## Li₂MgSiS₄ in Pmn2₁, no. 31
perturbation theory (r²SCAN) results
ε_∞ (AMSET input): 3.9